Simulation summary

crystal  space group  system  functional  remark  result
PtPdSi  F-43m  under uniaxial strain of +3% in the [001] direction  rev-vdW-DF2  doubtful  density of states N(E) averaged over approximately E_F ± 0.2 eV 0.356 states/eV per atom; average Fermi velocity 7.868 10⁵ m/s; strain-induced change in total energy -4.166 meV per atom
Mg3ZnO4  P-3m1  ordered, space group P-3m1, 25% unlike pairs  DFT-PBE  -  relative energy E_rel (reference: P-6m2 ordering) 1.781 meV per atom